Calculated properties

Q: What does SOGGA11 give for a neutral copper-on-lanthanum antisite in tetragonal SnGaCu2La (space group P4/nmm, No. 129) (simulation box of 30 atoms)?
A: The DOS within ~0.4 eV of EF is 0.449 states/eV per atom.

Task: estimate the r²SCAN+rVV10 result for orthorhombic CrW6Mo2 (space group Immm, No. 71).
Answer: DOS within ~0.4 eV of EF 0.499 states/eV per atom and formation energy referenced to the I4/mmm phases of Mo8Cr and W8Cr -2.752 meV per atom

Q: What does HSE give for Mg substituting for Au in Ra2AuInO4 (space group P4/mmm) (1 in 4) (remark: doubtful: the moment doesn't fit the electron count, so bands are partly filled on this k-mesh)?
A: The calculated largest energy gap near the Fermi level is 1.724 eV, the calculated ε(lowest unoccupied) − ε(highest occupied) is 0.000 eV, the net spin magnetisation per cell is 0.750 μB and the maximum atom-resolved spin moment is 0.043 μB.

Q: What does GGA-PBEsol give for a neutral niobium-on-ruthenium antisite (8-fold site) in tetragonal AlRu3Nb2 (space group P4/mmm, No. 123) (pure-element reservoirs, 24-atom supercell)?
A: The E_form is -0.33 eV.

Task: estimate the r²SCAN+D3(BJ)-ATM result for a neutral iodine vacancy (site 1 of 3) in monoclinic Sc2I3 (space group C2/m, No. 12) (simulation box of 30 atoms).
Answer: net spin magnetisation per cell 1 μB and maximum atom-resolved spin moment 0.257 μB

Task: estimate the GGA-PBEsol result for a film, in (100) orientation, of PtSr2Ba3 (~9 Å thick, indexed on the ordered crystal's axes, outermost Ba replaced by Ca).
Answer: DOS within ~0.2 eV of EF 0.903 states/eV per atom

Task: estimate the LDA result for the (100) surface of PdNiSn (space group P21/m) (7.7 Å film) (remark: doubtful: it includes the strain energy of another functional's geometry).
Answer: γ_surf 1.60 J/m²

Task: estimate the mBEEF result for a neutral magnesium vacancy (next to 2 In and 10 Mg) in monoclinic InMg7 (space group C2/m, No. 12) (simulation box of 32 atoms).
Answer: DOS within ~0.4 eV of EF 0.416 states/eV per atom

Q: What does r²SCAN give for CrAlB (space group P2/m)?
A: The DOS within ~0.4 eV of EF is 0.570 states/eV per atom.

Task: estimate the r²SCAN result for the orthorhombic PtTa(110) surface (space group Cmcm, No. 63) (5.4 Å thin film).
Answer: workfunction 4.16 eV

Task: estimate the GAM result for PdCoSb4 (space group P21/c).
Answer: DOS within ~0.4 eV of EF 0.530 states/eV per atom

Q: What does PET-OMat-S (machine-learned potential) give for a neutral platinum vacancy (site 3 of 3) in monoclinic InPt3 (space group C2/m, No. 12) (supercell of 32 atoms, under platinum-rich conditions)?
A: The E_form is 0.75 eV.

Q: What does GAM give for a germanium-on-gallium substitution (site 2 of 6) in monoclinic Ga6PSb5 (space group Pm, No. 6) (1 out of 12)?
A: The DOS within ~0.4 eV of EF is 0.107 states/eV per atom.

Task: estimate the PET-MAD-S 1.6 (machine-learned potential) result for the orthorhombic PtK2Sb2(010) surface (space group Cmcm, No. 63) (14.5 Å thin film).
Answer: γ_surf 0.24 J/m²

Task: estimate the LDA result for a film, in (10-10) orientation, of ZnHf2C (~8 Å thick, indexed on the ordered crystal's axes, outermost Zn replaced by In).
Answer: workfunction 3.82 eV

Task: estimate the LDA result for the monoclinic InTlSe(100) surface (space group C2/m, No. 12) (10.8 Å thin film).
Answer: E_vac − E_VBM 3.67 eV

Q: What does rSCAN give for orthorhombic Rb3CsGe2Cl6Br2 (space group Amm2, No. 38) (remark: doubtful: it includes the strain energy of another functional's geometry)?
A: The formation enthalpy is -1.63 eV/atom.

Q: What does HSE give for the tetragonal AgPdY2(110) surface (space group P4/mmm, No. 123) (5.0 Å thin film) (remark: doubtful: it includes the strain energy of another functional's geometry)?
A: The γ_surf is 0.97 J/m².

Q: What does GGA-PBEsol give for the orthorhombic Ga2Ag3Au8(110) surface (space group Cmmm, No. 65) (20.9 Å thin film)?
A: The γ_surf is 0.87 J/m².

Task: estimate the SevenNet-0 (machine-learned potential) result for a neutral tungsten vacancy (site 1 of 3) in triclinic MoW3S3Te5 (space group P1, No. 1) (pure-element reservoirs, 24-atom supercell) (remark: doubtful: it includes the strain energy of another functional's geometry).
Answer: E_form 1.72 eV

Q: What does r²SCAN give for the trigonal Al2C(11-20) surface (space group P-3m1, No. 164) (6.2 Å thin film)?
A: The workfunction is 4.50 eV.

Task: estimate the r²SCAN result for Ba2CuGe2O7 (space group P-421m).
Answer: volume per atom 16.4 Å³/atom

Task: estimate the HSE result for the (100) surface of AlSiP3 (space group Pnma) (8.8 Å film) (remark: doubtful: the cells may differ in a second way, such as a distortion that only some of them made, so their differences needn't come from the stated change).
Answer: γ_surf 0.79 J/m²

Q: What does BEEF-vdW give for orthorhombic Hg2ZnCdSTe3 (space group Amm2, No. 38)?
A: The B0 is 36 GPa.

Task: estimate the HSE result for the monoclinic CrWV3(001) surface (space group C2/m, No. 12) (5.8 Å thin film).
Answer: calculated bandgap 0.00 eV

Task: estimate the HSE result for the monoclinic Ti3Zr2Si4(010) surface (space group P2_1/c, No. 14) (13.5 Å thin film) (remark: doubtful: it includes the strain energy of another functional's geometry).
Answer: γ_surf 2.55 J/m²

Task: estimate the PBEsol+D3 result for a neutral cadmium vacancy in hexagonal lithium cadmium borate (simulation box of 36 atoms) (remark: doubtful: the moment doesn't fit the electron count, so bands are partly filled on this k-mesh).
Answer: calculated largest energy gap near the Fermi level 2.303 eV and calculated ε(lowest unoccupied) − ε(highest occupied) 0.000 eV

Task: estimate the HSE06+D3 result for Zr3S5Te (space group R3).
Answer: hole eff. mass (directional harmonic avg.) 0.383 mₑ

Task: estimate the HSE result for rhombohedral Ir3VY2 (space group R-3m, No. 166) (remark: doubtful: it includes the strain energy of another functional's geometry).
Answer: formation enthalpy -0.98 eV/atom

Task: estimate the HSE result for cubic AgPdSr2 (space group Fm-3m, No. 225).
Answer: calculated bandgap 0.00 eV

Task: estimate the HSE result for the triclinic Al2GaCu8(100) surface (space group P-1, No. 2) (7.1 Å thin film).
Answer: calculated bandgap 0.00 eV

Task: estimate the HISS result for the (010) surface of Ba3Pd2Cu2 (space group C2/m) (4.4 Å film).
Answer: workfunction 2.12 eV